{"compound": "H/Ge(111)", "system": "reaction GeH3SiH3(g) + H* → GeH3* + SiH4(g) (exchange with a surface group; the molecule's Ge atom gives one of its own H atoms to the leaving group, and takes the surface's) at a surface Ge atom, 1.25 nm² cell", "method": "transition-state theory on rev-vdW-DF2//r2SCAN+rVV10", "remark": "not checked against measurements", "log10 of the rate of crossing the barrier in s⁻¹ (from the gas at 1 Torr, per free site, 300 °C)": -7.3, "log10 of the rate of crossing the barrier in s⁻¹ (from the gas at 1 Torr, per free site, 400 °C)": -5.7, "log10 of the rate of crossing the barrier in s⁻¹ (from the gas at 1 Torr, per free site, 500 °C)": -4.5, "log10 of the rate constant of crossing the barrier in s⁻¹ (from the adsorbed state, 300 °C)": 1.6, "log10 of the rate constant of crossing the barrier in s⁻¹ (from the adsorbed state, 400 °C)": 3.4}
{"compound": "amorphous In-Ga oxide (In:Ga = 1:2)", "system": "O atom (bonded to 2 In and 1 Ga; 2.33 Å from the defect) at an O vacancy (charge +2; the missing O was bonded to 2 In and 1 Ga; nearest metals Ga at 2.1 Å, In at 2.2 Å, In at 2.4 Å, Ga at 2.9 Å and Ga at 3.4 Å)", "method": "DFT-r2SCAN", "remark": "such values missed their lab check; a learned potential made the glass", "quadrupole coupling C_Q of ¹⁷O [MHz]": 6.57, "field-gradient asymmetry η": 0.27}